Simulation summary

Within rSCAN, hexagonal Zn₃Li [P6₃/mmc] is found to have a calculated band gap Eg of 0.0 eV.
trigonal BeBaSe₂ [P3m1] was studied in PBE, where its formation energy per atom equals -0.9 eV atom⁻¹.
Within MEAM (force field), orthorhombic Al₇Co [Pmmm] is found to have a mean atomic volume of 15 Å³/atom.
monoclinic NaBaP₆ [Cm] was studied in PBE, where its mean atomic volume equals 24 Å³/atom.
Within PBEsol, orthorhombic Nb₂TaP₃ [Fdd2] (+0.75% biaxial strain in the (001) plane) is found to have a longest P–X distance (X = first-shell neighbor) of 2.536 Å and a (001) out-of-plane strain of -0.742 %.
Ti2WGe6 [C222] (-3% biaxial strain in the (001) plane) was studied in r2SCAN, where its longest W–X distance (X = first-shell neighbor) equals 2.744 Å and its (001) out-of-plane strain equals 0.958 %.
Within LDA, orthorhombic Al₆TaTi [Cmmm] (-3% biaxial strain in the (001) plane) is found to have a density of states within about 0.2 eV of the Fermi energy of 0.308 states/eV per atom.
Within PBE+D3(BJ), rhombohedral AgCsF₂ [R3̄m] is found to have a mean atomic volume of 20 Å³/atom.
tetragonal Hf₂Si₂PBr [P4mm] (on the lattice of Hf2Si2PCl) was studied in PBE, where its mean NN distance equals 2.652 Å and its avg. NN distance at the Br site (5 neighbors) equals 2.760 Å.
A sheet of SnSO4 (-0.5% biaxial strain in its plane) was studied in PBE, where its electron affinity equals 3.6 eV.
trigonal GeTiO₄ [P312] (on the lattice of GeSiO4) was studied in r2SCAN, where its mean NN distance equals 1.724 Å and its avg. NN distance at the Ti site (4 neighbors) equals 1.788 Å.
orthorhombic SnHg₂S₂Te [Imm2] was studied in PBE (remark: doubtful: it includes the strain energy of another functional's geometry), where its formation energy per atom equals -0.1 eV atom⁻¹.
Within MACE-MPA-0 (machine-learned potential), orthorhombic GaIn₃As₃P [Amm2] is found to have a bulk modulus B0 of 58 GPa.
trigonal Ga₃InSeS₃ [P3m1] (-2% uniaxial strain along [0001]) was studied in r2SCAN0, where its calculated Eg (direct) equals 2.851 eV.
hexagonal CuNi₄La [P6̄m2] (+1.5% uniaxial strain along [0001]) was studied in PBE (remark: doubtful), where its magnetization M equals 0.0 μ_B/atom.
Within vdW-DF2, tetragonal PbCu₆Sb [P4/mmm] (on the lattice of Ni6PbSb) is found to have a density of states within about 0.2 eV of the Fermi energy of 0.262 states/eV per atom.
tetragonal MoW₂Ta₂ [I4mm] (+2% biaxial strain in the (001) plane) was studied in EAM (force field), where its strain-induced change in total energy equals 15.10 meV atom⁻¹ and its average in-plane stress (tensile positive) equals 7.178 GPa.
Within GFN1-xTB (tight binding), trigonal MoW₂NbS₈ [P3m1] is found to have a single-crystal elastic constant C33 of 88.73 GPa, a single-crystal elastic constant C44 of 2.79 GPa and a Poisson's ratio νH in the Hill approximation of 0.333.
alpha-tungstia [P4/ncc] (-1.5% uniaxial strain along [110]) was studied in CHGNet 0.3.0 (machine-learned potential) (remark: doubtful), where its strain-induced change in total energy equals 4.953 meV atom⁻¹ and its axial stress under uniaxial loading (tensile positive) equals -4.226 GPa.
RuCuAl4 [P4/mmm] (+4.5% shear strain between [100] and [001]) was studied in PBE, where its density of states within about 0.2 eV of the Fermi energy equals 0.342 states/eV per atom.
RbKAu2 [Fm-3m] (at 4 GPa) was studied in r2SCAN, where its mean atomic volume equals 28 Å³/atom.
tetragonal Pb₂NaTlI₆ [P4/mmm] was studied in PBE, where its harmonic mean of the directional hole effective masses equals 0.120 m_e.
cubic Ti₃Hg [Pm3̄m] was studied in LDA, where its single-crystal elastic constant C44 equals 71.28 GPa, its Poisson's ratio νH in the Hill approximation equals 0.324, its longitudinal wave speed cL in a polycrystal equals 4.960 km s⁻¹, its S-wave velocity of the polycrystalline material equals 2.534 km s⁻¹ and its θD from elastic constants equals 332.3 K.
rhombohedral BiPbSbSe₄ [R3m] was studied in LDA, where its mean atomic volume equals 27 Å³/atom.